MgYNi₂Ga₂ (space group P3̄m1) | DFT-PBEsol | bulk elastic modulus: 101 GPa
Cd₅HgS₃Se₃ (space group P3m1), substitutional lithium on the mercury site, 1 in 4 | DFT-HSE06 | calculated maximum gap around the Fermi energy: 1.372 eV | calculated electronic gap between occupied and empty levels: 0.000 eV
YFeF₆ (space group C2/m) | HISS | highest spin magnetic moment among all atomic sites: 4.324 μ_B
Cs₄AgAuBi₂ (space group C2/m) | PET-OMAD-S (machine-learned potential) | alloy formation enthalpy from the Cmcm parent compounds Cs₂AuBi and Cs₂AgBi: 1.504 meV per atom